[r2SCAN meta-GGA] Te-site-doped CdTe (F-43m) with 9.0×10²⁰ Sb atoms per cm³ (6.25% of that sublattice), periodically repeated neutral impurity, at the pure host's r2SCAN+rVV10 lattice constants, SOC not included (remark: not checked against measurements): number of free holes per dopant = 1
[r2SCAN with half a core hole] amorphous Ga-Zn oxide (Ga:Zn = 1:2), O atom (neighbours Ga at 1.89 Å (which has 4 O), Zn at 2.00 Å (4 O), Zn at 2.04 Å (3 O), Zn at 2.11 Å (5 O); 2.8 Å from the defect) at an O vacancy (charge +2; the missing O was bonded to 1 Ga and 3 Zn; nearest metals Zn at 2.1 Å, Zn at 2.3 Å, Zn at 2.5 Å, Ga at 3.1 Å and Zn at 3.3 Å) (remark: such values missed their lab check; a learned potential made the glass; includes a lasting rearrangement of the glass): shift of the onset of the O K-edge absorption (relative to the same atom without the defect) = 0.03 eV, shift of the centroid of the O K-edge absorption (relative to the same atom without the defect) = 0.32 eV
[HSE06 ΔSCF on r2SCAN geometries] amorphous 2:3:1 indium-gallium-zinc oxide, In atom (neighbours O at 2.07, 2.09, 2.19, 2.20 and 2.21 Å; nearest metal Ga at 3.22 Å; 1.98 Å from the defect) at an O vacancy (charge +2; the missing O was bonded to 1 In and 2 Ga; nearest metals Ga at 2.0 Å, In at 2.0 Å, Ga at 3.0 Å, Ga at 3.1 Å and Ga at 3.5 Å) (remark: not checked against measurements; a learned potential made the glass; without the cell's charged background, about 0.2 eV higher per unit of positive charge): core-level In 3d binding-energy shift (relative to its element's mean in the defect-free film) = 0.47 eV
[optB86b-vdW on r2SCAN geometries] ZrC [Fm-3m], Cd diffusion via vacancies, on the Zr sublattice, in a pair with one Zr vacancy (remark: the same calculation in r2SCAN missed its lab check; an upper bound; a lower path may be missing): activation energy of diffusion at a fixed vacancy concentration = 1.85 eV
[RPBE//r2SCAN+rVV10] SiO2(101) surface in the α-cristobalite phase with a silanol number of 4.9 OH/nm² (single silanols), etch step (*O)SiF2(CH3) + H2O(g) → *OH + SiF2(CH3)(OH)(g) (H2O breaking the last Si-O back bond), cell area 1.63 nm² (remark: r2SCAN+rVV10 missed its lab check on barriers): activation barrier (from the adsorbed state) = 1.54 eV, transition-state energy (relative to the separated reactants) = 1.30 eV, reverse barrier (from the adsorbed products) = 1.48 eV
[rev-vdW-DF2] Si(110) covered with hydrogen except at the reacting site, band of the Si-H stretch of SiH2 bonded to C and Ge (2 modes per cell) at the reacting site after the step SiH3CH3(g) → SiH2CH3* + H* (at two bonded surface atoms (bare Ge and bare Ge)), 1.3 nm² surface cell (remark: the product may have lower forms): harmonic wavenumber (intensity-weighted mean) = 2141 cm-1
[r2SCAN meta-GGA] substitutional S on the Si sublattice at the (211) twin boundary in C11b MoSi2, Si substitutional site, 1.2 Å off the boundary plane, 1 solute/0.85 nm² (remark: not checked against measurements): segregation energy from a substitutional site in bulk MoSi2 (negative if bound) = -1.05 eV
[LAK on r2SCAN geometries] a-Ga2O3, O atom (bonded to 3 Ga; 2.55 Å from the defect) at an O vacancy holding one H (charge -1; as H on metal; the missing O was bonded to 3 Ga; nearest metals Ga at 2.0 Å, Ga at 2.0 Å, Ga at 2.6 Å, Ga at 2.7 Å and Ga at 3.0 Å) (remark: such values missed their lab check; a learned potential made the glass; metals trap two of the electrons): quadrupole coupling C_Q of ¹⁷O = 3.47 MHz
[r2SCAN+rVV10] amorphous SiBCN with 8% H (modelled as Si28B24N54C8H10), reaction Si-N + CH3OH → Si-OCH3 + H-N of one molecule with one Si-N bond, at one 1.78 Å bond picked as typical, with the attacked Si bonded to 4 N, and the leaving N to 3 Si at angles of 111° and 122° to the bond, with the molecule beside it, before it reacts (remark: the glass is a bond-switching model): distance from the attacked Si to the leaving N = 1.82 Å, distance from the attacked Si to the molecule's O = 1.97 Å, distance from the molecule's O to the transferred H = 1.01 Å, distance from the leaving N to the transferred H = 2.68 Å
[LC-ωPBE-D3(BJ)/SMD//B3LYP-D4] the aqueous reaction H2O2 + Sn(OH)(OSnOH) → Sn(OH)(OOH) + Sn(OH)2, undissociated molecules at 1 mol/L in pure water, no explicit solvent (remark: checked against only a few measurements): Gibbs energy of reaction at 25 °C = 0.8 kJ/mol
[LAK on r2SCAN geometries] GaAlAs2 (P-4m2) with C on 6.25% of the As sites (1.4×10²¹ cm⁻³), ordered alloy, periodic array of neutral dopants, at the undoped r2SCAN lattice, no spin-orbit coupling (remark: not checked against measurements): Fermi level below the valence band edge (undoped host with as many holes in rigid bands) = 0.285 eV, density of states at the Fermi level (undoped host with as many holes in rigid bands) = 7.7e+21 per eV per cm³
[rev-vdW-DF2//r2SCAN+rVV10] fluorinated m-HfO2(-111) with 18.3 F/nm², reaction Hf(tfac)4* → Hf vacancy + Hf(tfac)4(g) (tfac = trifluoroacetylacetonate) at a top Hf atom (originally bonded to 6 F; already out on the surface, 6.3 Å from its lattice site), rebuilt surface structure, A_cell = 1.31 nm² (remark: not checked against measurements; crowded by its periodic images; includes a rearrangement of the surface; the surface has many rebuilt forms, and lower ones may exist; the surface is metastable, as it has a lower form): desorption energy of the etch product = 2.57 eV
[a mean-field microkinetic model on r2SCAN+rVV10//rev-vdW-DF2 (worse than guessing on published processes)] AB-type thermal ALD process for Ir on Ir(211) (A = [Ir(cod)(EtCp)], B = O2), doses: 10 Pa for 2 s then 100 Pa for 10 s, with 5 s purges, cod: 1,5-cyclooctadiene (remark: this model missed its lab check; every site acts as a step edge in the model; the precursor already loosens a ligand as it lands; the model has no sink for the precursor's carbon, so any that stays limits growth; crowding rests on a rough rule; no growth of Ir, with solid IrO2 favoured; that may be false, as this functional puts deposition too far uphill): net Ir growth per cycle (200 °C) = 0.00 atoms/nm², net Ir growth per cycle (300 °C) = 0.00 atoms/nm²
[ωB97M-V//r2SCAN+rVV10] (001) surface of SnF4, reaction Sn* + 4 F* + CO(g) → Sn vacancy + SnF4(CO)(g) at a top Sn atom (originally bonded to 6 F), 1.65 nm² supercell (remark: not checked against measurements): overall reaction energy per atom removed = 4.03 eV
[DFT (PBEsol)] NiSi2 [Fm-3m], randomly placed Pt atoms on Ni sites, Ni-site fraction 9%, overall site fraction 2.9/100: shortest distance from Pt to the nearest Pt = 3.86 Å, shortest distance from Pt to the nearest Ni = 3.80 Å, shortest distance from Pt to the nearest Si = 2.43 Å, shortest distance from Ni to the nearest Ni = 3.73 Å, shortest distance from Ni to the nearest Si = 2.31 Å, shortest distance from Si to the nearest Si = 2.53 Å
[HSE06 hybrid DFT] Mg3CdTe4 [P-43m], Y_Mg defect, alloy with an ordered atomic arrangement (remark: the carriers may be the host's own; spin-orbit coupling matters here, and is left out; the host's gap may be too narrow; this method missed its lab check): transition level above valence band (+1/-1) = 2.53 eV, transition level below conduction band (+1/-1) = 0.22 eV
[r2SCAN+rVV10] fluorinated α-Al2O3(0001), with 10.2 F per nm², ligand transfer F* + Al(CH3)3 → CH3* + AlF(CH3)2, which hands CH3 to a top Al atom (originally bonded to 2 O and 2 F; already with 1 CH3 in place of as many F), 1.37 nm² cell (remark: the ligand ends on another atom; the starting surface has a lower form): zero-point correction to the reaction energy (from the separated reactants to the separated products) = 0.01 eV
[harmonic transition-state theory on rev-vdW-DF2] reaction AlH(CH3)2* → AlH(CH3)* + CH3* on Al-terminated RuAl(100) precovered with 3.1 (Cp) per nm², supercell area of 1.61 nm² (remark: this method missed its lab check on clean surfaces' barriers; an adsorbed state may be short-lived; no saddle, and the path may rise further): log10 of the forward rate constant in s⁻¹ (200 °C) = 5.1, log10 of the forward rate constant in s⁻¹ (300 °C) = 6.1, log10 of the forward rate constant in s⁻¹ (400 °C) = 6.9
[DFT (PBEsol)] hydroxylated m-HfO2(-111) with 2.3 terminal and 2.3 bridging OH groups per nm², band of the C-C stretch of CH3 bonded to C (mixed with the C-C stretch of CH2 bonded to C and Si; one mode per cell) at the reacting site after the step O-H* + Si(nPr)Cl3 → O-Si(nPr)Cl2* + HCl, 1.3 nm² surface cell (remark: not checked against measurements; the product may have lower forms; rough, from few k-points): infrared intensity (per cell, summed over both in-plane directions) = 11 km/mol
[optB88-vdW//rev-vdW-DF2] Si2H6(a) → SiH3SiH2(a) + H(a) on Si-terminated TaSi2(10-12) predosed to a coverage of 9.2 Cl atoms/nm², supercell area of 1.53 nm² (remark: the same calculation in rev-vdW-DF2 missed its lab check on clean surfaces' barriers; the surface itself rearranges; the layer rearranges into a lower form than its reference; it may split as it lands; the layer has a lower arrangement that the search missed; counts from the reactant's rearranged layer; the top may be too high, as its layer is in a higher form than the reactant's; may include a further rebuilding of the surface; the layer is metastable; no saddle was found on the path): energy of the proposed path's top above the adsorbed reactant = 1.85 eV
[CCSD(T)//ωB97X-D3(BJ)] the gas-phase insertion SiH2Cl2 + SiHCl → SiH2ClSiHCl2 (remark: the same calculation in ωB97M-V missed its lab check on activation energies): activation enthalpy at 298 K (from separated reactants, singlet path) = 5.7 kJ/mol
[r2SCAN+rVV10] zinc blende Al0.75Sc0.25N co-doped with 2.08% Mg and 2.08% Hf on the cation sites, unstressed, disorder represented by a single Al34Sc12HfMgN48 quasirandom cell (remark: not checked against measurements): energy relative to the wurtzite phase = 110.5 meV per formula unit
[RPBE] NbAl3 [I4/mmm], D022 structure, shear on the (110) plane in the [1-11] direction, remaining stresses relaxed to zero: true shear stress (at 1.4% shear strain) = 1.27 GPa, true shear stress (at 3.5% shear strain) = 3.16 GPa, true shear stress (at 7% shear strain) = 6.19 GPa, true shear stress (at 10.5% shear strain) = 8.97 GPa, true shear stress (at 14% shear strain) = 11.3 GPa, true shear stress (at 17.5% shear strain) = 12.9 GPa
[ωB97X-D3(BJ)] gas-phase formation of HfClI3 and TiCl3I from HfI4 and TiCl4 via ligand exchange: reaction entropy at 298 K and 1 bar = 27.2 J/(mol K), zero-point contribution to the reaction enthalpy = -0.1 kJ/mol
[r2SCAN+rVV10] GeO2(110) (rutile, P4_2/mnm, clean surface), etch step *OH + *OH → *O + H2O(g) (H2O forming from OH and a neighbouring OH; once the site has reacted with 2 HCl), cell area 1.07 nm² (remark: not checked against measurements; a better way to the gas may need less; sensitive to the slab's thickness; the initial surface may have a lower form): overall barrier (largest rise from any state to a later one, desorption included) = 3.43 eV
[ωB97X-D3(BJ)] gas-phase oxidative-addition reaction [Rh(acac)(CO)] + H2S → [RhH(acac)(SH)(CO)], acac: acetylacetonate: reaction entropy at 298 K and 1 bar = -154.1 J/(mol K), zero-point contribution to the reaction enthalpy = 8.0 kJ/mol
[HSE06 on r2SCAN geometries] In-Zn-O in the amorphous phase (In:Zn at. ratio 1:3), O atom (bonded to 1 In and 3 Zn; 3.68 Å from the defect) at interstitial H (charge +1; as a hydroxyl; nearest metals Zn at 2.2 Å, Zn at 2.3 Å, Zn at 2.5 Å, Zn at 2.7 Å and Zn at 2.7 Å) (remark: such values missed their lab check; a learned potential made the glass): quadrupole coupling C_Q of ¹⁷O = 3.46 MHz
[r2SCAN meta-GGA] Al3Sc [Pm-3m], L1_2 structure, at 8 GPa hydrostatic pressure, uniaxial tension along [100], other stresses relaxed, stress and strain measured from the pressurized state: transverse strain (perpendicular to the load and to [010], at 1% tensile strain) = -0.2 %, transverse strain (perpendicular to the load and to [010], at 2.5% tensile strain) = -0.4 %, transverse strain (perpendicular to the load and to [010], at 5% tensile strain) = -0.8 %, transverse strain (perpendicular to the load and to [010], at 7.5% tensile strain) = -1.2 %, transverse strain (perpendicular to the load and to [010], at 10% tensile strain) = -1.6 %, transverse strain (perpendicular to the load and to [010], at 12.5% tensile strain) = -2.0 %
[ωB97X-D3(BJ)] gas-phase silylation reaction MoOCl3 + SiH2Cl2 → MoO(SiHCl2)Cl2 + HCl: activation entropy at 298 K and 1 bar (from separated reactants, doublet path) = -178.8 J/(mol K), zero-point contribution to the activation enthalpy (from separated reactants, doublet path) = -4.7 kJ/mol
[harmonic transition-state theory on optB88-vdW//rev-vdW-DF2] reaction CH3CH2I* → CH2CH2I* + H* on Rh(111) precovered with 1.3 hfac per nm², 1.57 nm² cell, hfac: hexafluoroacetylacetonate (remark: the same calculation in rev-vdW-DF2 missed its lab check on clean surfaces' barriers; further bonds break past the saddle): log10 of the forward rate constant in s⁻¹ (200 °C) = 4.5, log10 of the forward rate constant in s⁻¹ (300 °C) = 6.0, log10 of the forward rate constant in s⁻¹ (400 °C) = 7.0
[r2SCAN meta-GGA] NbN [P-6m2], Os migration by the interstitial mechanism: Bader charge of Os (at the transition state) = -0.54 e, magnetic moment of Os (at the transition state) = 0 μB, relaxation volume (at the transition state) = 25.1 Å³, shortest Os-N distance (at the transition state) = 2.02 Å, shortest Os-Nb distance (at the transition state) = 2.34 Å
[RPBE] one Ti adatom on strained Ta(110) (εxx = εyy = +1.5%) (remark: the same calculation in r2SCAN+rVV10 missed its lab check on metal adatoms; functionals disagree on its spin): adsorption energy from the free atom (negative if bound) = -4.444 eV